Computed values

Zr6FeTe2 (space group P-62m) by LDA -> density of states within about 0.2 eV of the Fermi level 0.832 states/eV per atom
Bi2TiAlO6 (space group P4/mmm) by PBEsol -> formation energy -2.11 eV per atom
AgMo3 (space group P4/mmm) by PET-MAD-S 1.6 (machine-learned potential) (remark: doubtful: it relaxed to a cell whose proportions differ from the given one's by over 8%) -> bulk modulus 154 GPa
Sn2HfTiO6 (space group I4mm) by PBEsol -> volume 13.2 Å³ per atom
GaAl2 (space group C2/c), 12 GPa by PBEsol -> lattice constant a 4.819 Å, lattice constant b 8.247 Å, lattice constant c 4.760 Å, density 4.631 g/cm³, mean distance to the nearest neighbour 2.732 Å, shortest distance from Al to its first shell of neighbours 2.732 Å
NaScNi4Si2 (space group P-6m2), cell parameters taken from NaLaNi4Si2 by PBEsol -> mean distance to the nearest neighbour 2.477 Å, mean distance from the Sc site to its 14 nearest neighbours 2.921 Å
Ti3VSi4 (space group Pm) by PBE (remark: doubtful: it includes the strain energy of another functional's geometry) -> formation energy -0.67 eV per atom
YScAlN3 (space group Imm2), 8 GPa by PBEsol -> hole mass (harmonic mean over directions) 0.422 m_e
Zr2Ge2TeO (space group P4mm) by PBE (remark: doubtful) -> density of states within about 0.2 eV of the Fermi level 0.168 states/eV per atom
HfGe4SiN8 (space group R3m) by GLLB-SC -> electron effective mass 0.22 electron masses
ordered Ga0.2Al0.8Sb (space group Imm2), -0.75% biaxial strain parallel to (010) by HSE06@PBE -> theoretical smallest direct gap 1.797 eV; vs experimental value: Ga0.2Al0.8Sb (alloy, F-43m): band gap 1.49 eV (300 K, cast ingot, p-type 8.6e17 to 2.8e18 cm-3, optical)
ordered Sn0.5Ge2.5N4 (space group R-3m), -2.4% biaxial strain parallel to (11-20) by PBE+D3(BJ) -> electron effective mass 0.27 electron masses